DFT results

An O atom (neighbours Ga at 1.83 Å (which has 5 O), Ga at 1.85 Å (5 O), In at 2.35 Å (7 O)) in amorphous 1:4:1 indium-gallium-zinc oxide (defect-free, quenched sample 5, 1 eV broadening, energy scale calibrated to ZnO's measured peak) was studied in r2SCAN with a full core hole (remark: not checked against measurements; a learned potential made the glass), where its peak cross-section of the O K-edge absorption (1st of 4 peaks) equals 0.90 Mb, its peak cross-section of the O K-edge absorption (2nd of 4 peaks) equals 0.99 Mb, its peak cross-section of the O K-edge absorption (3rd of 4 peaks) equals 0.89 Mb and its peak cross-section of the O K-edge absorption (4th of 4 peaks) equals 0.38 Mb.
Within LAK on r2SCAN geometries, an O atom (bonded to 3 Zn; 2.98 Å from the defect) at an O vacancy with one H 2.9 Å away (charge -1; as H on metal; the missing O was bonded to 4 Zn; the metals nearest to the vacant site are Zn at 1.1 Å, Zn at 1.6 Å, Zn at 2.2 Å, Zn at 3.2 Å and Zn at 3.3 Å) in amorphous 1:1:4 indium-gallium-zinc oxide (remark: such values missed their lab check; a learned potential made the glass; metals trap two of the electrons, and in HSE06 such forms are almost never as stable as charge +1; includes a lasting rearrangement of the glass) is found to have a quadrupole coupling C_Q of ¹⁷O of 4.03 MHz.
Within r2SCAN+rVV10, CO adsorbed on hydroxylated tetragonal SrTiO3(001), SrO-ended, with 3.3 OH that bridge two Sr and 3.3 lattice OH per nm² (coverage 0.83 per nm², intact) (remark: not checked against measurements; the real surface's reconstruction is left out; the surface is metastable, as it has a lower form; a bond of the surface opens) is found to have an adsorption energy (negative if bound) of -0.35 eV.
Within r2SCAN+rVV10, a surface Ru atom (bonded to 3 H and 9 Ru, and to C of the adsorbate; 0.2 Å above the adsorbate-free surface's top heavy atom) beside intact adsorbed CH3 on Ru(0001) fully covered with fcc-site H (coverage 0.99 per nm²) (remark: at best metastable, as a reacted form is lower) is found to have a shortest bond length Ru-H of 1.80 Å, a longest bond length Ru-H of 1.81 Å, a shortest bond length Ru-Ru of 2.73 Å, a longest bond length Ru-Ru of 2.79 Å and a bond length Ru-C (to the adsorbate) of 2.21 Å.
Within DD-PBE0 on HSE06 geometries, C on Si's site next to interstitial H in 3C-SiC in F-43m (3C polytype, charge 0, spin 1/2, about C3v symmetry, nucleus: C with 4 Si at 1.88 to 1.89 Å, 5.07 Å from the atom with the most spin) is found to have an isotropic ¹³C hyperfine coupling a of 8.37 MHz, an axial ¹³C hyperfine coupling b (A∥ = a + 2b) of 0.16 MHz and a net spin on the atom (in its Voronoi cell) of 0.002 electrons.
Within RPBE//rev-vdW-DF2, CH3 coadsorbed with EtCp on Rh(211) (EtCp preadsorbed at 1.7 nm⁻²) (1.78 nm² cell) (remark: the same calculation in rev-vdW-DF2 missed its lab check on clean surfaces) is found to have an adsorption energy (negative if bound) of -1.83 eV.
Within rev-vdW-DF2, the reaction Ir(C2H4)2(acac)* → Ir(C2H4)2* + acac* on Ir(211) precovered with 2.2 Si per nm² (1.82 nm² cell, acac: acetylacetonate) (remark: this method missed its lab check on clean surfaces' barriers; an adsorbed state may be short-lived) is found to have an activation barrier from the adsorbed reactant of 0.55 eV.
An O atom (bonded to 1 In and 4 Zn; to 1 In and 3 Zn without the defect; 3.03 Å from the defect) at an O vacancy holding one H (charge -1; as H on metal; the missing O was bonded to 4 Zn; nearest metals Zn at 1.7 Å, Zn at 1.8 Å, Zn at 2.3 Å, Zn at 3.2 Å and Zn at 3.4 Å) in amorphous indium-zinc oxide (1:2 In:Zn) was studied in LAK on r2SCAN geometries (remark: such values missed their lab check; a learned potential made the glass; it may ionize in a larger cell; metals trap two of the electrons, and in HSE06 such forms are almost never as stable as charge +1; includes a lasting rearrangement of the glass), where its quadrupole coupling C_Q of ¹⁷O equals -3.24 MHz.
Within PBE0-D3(BJ)//ωB97X-D3(BJ), the gas-phase dissociative electron attachment e⁻ + Cu(OH)(iPr-amd) → Cu(iPr-amd)⁻ (rearranged) + OH (iPr-amd: N,N'-diisopropylacetamidinato) (remark: not checked against measurements; the double hybrid and the other functionals disagree) is found to have a thermochemical threshold energy at 0 K of 2.37 eV.
Within r2SCAN meta-GGA, interstitial hydrogen close to the interface of a HfO2/SiO2 bilayer on (001)-oriented Si0.75Ge0.25 biaxially strained to the Si lattice constant (0.3 Å into the amorphous SiO2 from interface 4, the lower (001) face of Si0.75Ge0.25 against SiO2, bonded to 1 O at charge +1, bonded to 1 Si at charge -1, Fermi level at the VBM of Si0.75Ge0.25, against H2 molecules) (remark: one site in one model; not converged with the cell's size; its depth differs with its charge; not checked against measurements) is found to have a formation energy (charge -1) of 0.28 eV.
EtOH adsorbed on a free monolayer of MoSe2 (coverage 0.66 per nm², intact) was studied in r2SCAN+rVV10, where its net Bader charge on the adsorbate equals -0.01 e and its vacuum level shift on adsorption equals -0.07 eV.
Within r2SCAN with semicore states, an O atom (bonded to 4 In at 2.11 to 2.44 Å) in amorphous indium-gallium oxide (2:1 In:Ga) (defect-free, quenched sample 8) (remark: such values missed their lab check; a learned potential made the glass) is found to have a quadrupole coupling C_Q of ¹⁷O of 2.72 MHz.
Within r2SCAN meta-GGA, Hf segregated at the Σ9 (221)[1-10] symmetric tilt grain boundary in bcc Mo (one solute atom per 0.89 nm²) (remark: not checked against measurements) is found to have a free-surface segregation energy from a substitutional site in bulk Mo (negative if bound) (solute at its most stable site on either fracture surface) of -0.76 eV.
S-covered TiN(100) at a coverage of 16.8 S atoms/nm², starting from the clean surface (0.71 nm² cell) was studied in RPBE//r2SCAN+rVV10 (remark: a rebuilt layer, which a real surface needn't reach; the slab may be too thin), where its work function equals 4.72 eV and its change in work function from the unmodified surface equals 2.09 eV.
Co at the Ti position in anatase (TiO2) (net spin 1 μB at charge 0 and 2 μB at charge -1, in a metastable form at charge -1) was studied in HSE06 hybrid DFT (remark: the same atoms are lower as another defect; a lower electronic state was found; the host also self-traps holes; such energies were too low in their lab check), where its vertical emission energy if radiative (hole capture at charge -1) equals 0.41 eV and its vertical photoionization energy (hole release from charge 0) equals 2.41 eV.
Within HSE06 on r2SCAN geometries, an O atom (bonded to 3 In and 1 Zn; 2.79 Å from the defect) at an O vacancy with one H 2.7 Å away (charge -1; as H on metal; the missing O was bonded to 3 In and 1 Zn; the metals nearest to the vacant site are In at 1.5 Å, In at 2.1 Å, Zn at 2.2 Å, In at 2.4 Å and In at 3.7 Å) in amorphous indium-zinc oxide (2:1 In:Zn) (remark: such values missed their lab check; a learned potential made the glass; it may ionize in a larger cell; metals trap two of the electrons, and in HSE06 such forms are almost never as stable as charge +1) is found to have a quadrupole coupling C_Q of ¹⁷O of -2.29 MHz.
F on O's site next to W on Hf's site in HfZrO4 in Pc (polar orthorhombic phase, Hf and Zr in alternate (001) planes, charge -1, spin 1, on the O site with 2 Hf and 1 Zr at a mean 2.11 Å, about C1 symmetry, nucleus: W with 5 O at 2.05 to 2.25 Å, 1 F at 2.32 Å and 1 Zr at 2.81 Å, part of the defect and with the most spin) was studied in HSE06 hybrid DFT (remark: transition-metal guests' couplings missed their lab check; the orbital term is left out, and may be large; the isotropic part lacks core polarization; in a test radical the isotropic part was over 25% off the all-electron value), where its axial ¹⁸³W hyperfine coupling b (A∥ = a + 2b) equals 7.80 MHz.
Ge–Ge bond cleavage in GeH(GeH3)(OH)-GeH3 (Ge cluster model) by H2O, assisted by H3PO4, in aqueous solution (3 further explicit waters, etchant at 1 mol/L, direct path with no adduct) was studied in PBE0-D3(BJ)/SMD//B3LYP-D4 (remark: this method missed its lab check; the change with temperature is unreliable; ωB97M-V's barriers for Ge and SiGe are far above those from measured etch rates), where its log10 of the Eyring rate per bond in s⁻¹ (80 °C, 1 mol/L of etchant) equals -10.3 and its log10 of the Eyring rate per bond in s⁻¹ (160 °C, 1 mol/L of etchant) equals -7.9.
Within optB88-vdW//rev-vdW-DF2, atomic Ni adsorbed on Ni-terminated δ-Ni2Si(100) (axes b < a < c) precovered with 5.7 CO per nm² (1.05 nm² cell) (remark: the same calculation in rev-vdW-DF2 missed its lab check on clean surfaces) is found to have a formation energy (against Ni(s)) of 0.04 eV and a change in adsorption energy from the clean surface (positive if weaker) of 0.02 eV.
An N atom (in H3N2; bonded to 2 H and N, and to Pt of the surface) of the adsorbed product of the step N2H4 → NHNH2* + H* (N2H4 dissociates at a bond to H) on clean Pt(111) surface (coverage 0.94 per nm²) was studied in r2SCAN on r2SCAN+rVV10 geometries (remark: the program warned about the relaxation's electronic state; the product may have lower forms), where its Bader charge of N (ground state) equals -0.76 e, its Bader charge of N (with the core hole, counting its charge) equals -0.93 e and its adsorbate's gain of Bader electrons with the core hole (which overstates the charge transfer) equals 0.65.
Reacted COS (split into CO (on W) and S (on W)) on clean W(110) surface (coverage 0.88 per nm²) was studied in r2SCAN on r2SCAN+rVV10 geometries (remark: other products may be lower), where its work function with the adsorbate equals 4.95 eV.
Mn on the Si site at the tetragonal MoSi2(110)‖β-Si3N4(0001) coincidence interface (one solute atom per 0.53 nm², matched at 3:1 surface cells, rotated by 29.9°, Si3N4 strained by 3.1% and 2.8%) was studied in RPBE (remark: not checked against measurements; an idealized interface, with no sites tried inside the Si3N4), where its segregation energy from a substitutional site in bulk MoSi2 (negative if bound) (most stable site) equals -1.19 eV.
Within r2SCAN+rVV10, the band of the C-H stretch of CH2 bonded to C and N (the higher in wavenumber of 2 such; one mode per cell) at the reacting site after the step Ge-H* + Hf(NEtMe)4 → Ge-NEtMe* + HfH(NEtMe)3 on Ge(100)-(2×1)-H phase with all dimers doubly occupied as H–Ge–Ge–H (1.3 nm² cell) (remark: the product may have lower forms) is found to have a mean length of the stretching bonds of 1.099 Å and a Cartesian force constant between the bond's two atoms (along the bond) of 27.8 eV/Å².
Within harmonic transition-state theory on rev-vdW-DF2, the decomposition Al(CH3)2* → Al(CH3)* + CH3* on θ-CuAl2(101) with Al/Cu termination (remark: this method missed its lab check on barriers) is found to have a log10 of the forward rate constant in s⁻¹ (200 °C) of 6.3, a log10 of the forward rate constant in s⁻¹ (300 °C) of 7.3, a log10 of the forward rate constant in s⁻¹ (400 °C) of 7.9 and a log10 of the backward rate constant in s⁻¹ (300 °C, per site at unit coverages) of 7.0.
An N atom (bonded to 4 Si at 1.84 to 2.01 Å; 4.4 Å from the defect's centre; 5.3 Å into the amorphous Si3N4 from the other interface) at an N vacancy (charge +1; 6.2 Å into the amorphous Si3N4 from the interface) in a stack of SiO2-on-Si3N4 structure was studied in r2SCAN ΔSCF on HSE06 geometries (remark: atoms' shifts narrowly missed their lab check; one small model of the interface), where its core-level N 1s binding-energy shift (relative to the mean line inside the amorphous Si3N4 without the defect) equals 1.93 eV.
Within r2SCAN molecular dynamics, the recoil ejection of O from the surface of Si0.5Ge0.5(100)-(2×1), with one H on each dimer atom, then modified (added O: 6.5 per nm²) (kick along the outward normal to the O atom, which has 1 O-Ge and 1 O-Si bonds to the surface and lies 1.23 Å below the highest atom, 1.22 nm² cell at 0 K) (remark: not checked against measurements) is found to have an outward kinetic energy left to the O once it has escaped (estimated after a recoil of 11.4 eV) of 0.08 eV.
Within rev-vdW-DF2, an ordered monolayer of the thiol C12H26S (R-SH → RS* + ½ H2, R = dodecyl) on bare Re(0001) surface (4.36 molecules per nm², 2 per cell) (remark: this kind of calculation missed its lab check) is found to have a monolayer thickness (from the uncoated surface's top atom to the molecules', not counting H) of 13.8 Å.
bare m-ZrO2(001) in a rearranged geometry after 1:2 exchange of oxygen for fluorine at 8.4 O sites/nm² (1.07 nm² cell) was studied in r2SCAN+rVV10 (remark: a rebuilt layer, which a real surface needn't reach), where its mean Bader charge (added F bonded to 2 Zr) equals -0.74 e and its mean F-Zr bond length (added F bonded to 2 Zr) equals 2.098 Å.
Within LAK on r2SCAN geometries, an O atom (bonded to 4 In at 2.10 to 2.20 Å) in amorphous indium-gallium oxide (3:1 In:Ga) (defect-free, quenched sample 7) (remark: such values missed their lab check; a learned potential made the glass) is found to have a quadrupole coupling C_Q of ¹⁷O of 1.60 MHz.
Within RPBE on r2SCAN geometries, Ru at the Ta position in TaN in P-62m (the lowest of the inequivalent sites) (remark: not checked against measurements; may not be converged with the cell's size) is found to have a solution energy (against bulk Ru and bulk Ta) of 3.06 eV.
Si(SiH3)2(OH)-H + H2O (aqueous Si–H cleavage, H3PO4-assisted, Si cluster model) (3 further explicit waters, etchant at 1 mol/L, associative path) was studied in ωB97M-V/SMD//B3LYP-D4 (remark: this method missed its lab check), where its electronic energy of the product complex relative to the separated reactants equals -86.9 kJ/mol.
2H-MoTe2 (space group P63/mmc) with Sn replacing 4.17% of the Mo atoms (5.4×10²⁰ cm⁻³) (bulk layered crystal, periodic array of neutral dopants, at the undoped r2SCAN+rVV10 lattice, no spin-orbit coupling) was studied in LAK on r2SCAN+rVV10 geometries (remark: not checked against measurements), where its calculated band gap of the undoped host equals 0.942 eV.